Computed values

TiWFe₄Al₂ (P4/mmm, #123), (1 1 2) face, no spin by r2SCAN -> E_surf 3.23 J/m²
V₃WC₄ (Pm3̄m, #221), (1 0 0) face by r2SCAN -> E_surf 1.32 J/m²
BaThP₂ (R3̄m, #166), (101̄7) face by r2SCAN -> E_surf 0.76 J/m²
Tm₃AlO₆ (R3̄, #148), (213̄4) face by r2SCAN -> E_surf 1.49 J/m²
B-type Nd₂O₃ (C2/m, #12), (4 0 1̄) face by r2SCAN+U -> E_surf 1.02 J/m²
B14As3P11 (C2), (10-3) surface by r2SCAN+rVV10 -> E_surf 2.18 J/m²
Er₄Mg₃Si₂ (P2/m, #10), (1 0 2̄) face by r2SCAN -> E_surf 1.02 J/m²
Fe₂Ga (Pnma, #62), (1 0 1) face by r2SCAN -> E_surf 1.81 J/m²
CoPt (C2/m, #12), (2 0 1) face by r2SCAN -> E_surf 1.88 J/m²
FeRuP (P6̄2m, #189), (101̄0) face by r2SCAN -> E_surf 1.96 J/m²
iridarsenite (IrAs₂), (0 1 0) face by r2SCAN -> E_surf 1.50 J/m²
La₂NiSi₂ (Cmcm, #63), (0 1 0) face, no spin by r2SCAN -> E_surf 0.53 J/m²
Ga₅Al₆SbAs₁₀ (Imm2, #44), (1 1 0) face by r2SCAN -> E_surf 0.87 J/m²
ZrTcN₃ (Cmcm, #63), (1 3 2) face by r2SCAN -> E_surf 1.10 J/m²
BeGa2O4 (R-3), (01-12) surface by r2SCAN -> E_surf 1.50 J/m²
Ta3Mo8N18 (Amm2), (100) surface by r2SCAN -> E_surf 2.22 J/m²